{"compound": "TaVB₄", "space_group": "P6/mmm, #191", "method": "DFT-r2SCAN", "size of the spin moment per vanadium atom with spin-orbit interaction included [μB]": 0.60}
{"compound": "K4Rh3IrO8", "space_group": "R-3m", "method": "DFT-r2SCAN", "3p-projected electron count per K site in the occupied bands": 5.9, "barycentre of the filled part of the K 3p band referenced to the valence band edge E_v [eV]": -14.12, "4d-projected electron count per Rh site in the occupied bands": 7.4, "barycentre of the filled part of the Rh 4d band referenced to the valence band edge E_v [eV]": -2.44, "5d-projected electron count per Ir site in the occupied bands": 7.1, "barycentre of the filled part of the Ir 5d band referenced to the valence band edge E_v [eV]": -2.24}
{"compound": "Sc₃MnSi₃", "space_group": "C2/m, #12", "method": "DFT-r2SCAN", "3d-projected electron count per Sc site in the occupied bands": 1.9, "barycentre of the filled part of the Sc 3d band referenced to the Fermi energy [eV]": -1.84, "3d-projected electron count per Mn site in the occupied bands": 5.8, "barycentre of the filled part of the Mn 3d band referenced to the Fermi energy [eV]": -2.68, "3p-projected electron count per Si site in the occupied bands": 3.2, "barycentre of the filled part of the Si 3p band referenced to the Fermi energy [eV]": -3.14}
{"compound": "NaCeIn2I6", "space_group": "R3", "method": "r2SCAN+U", "heat of formation [eV atom⁻¹]": -1.18}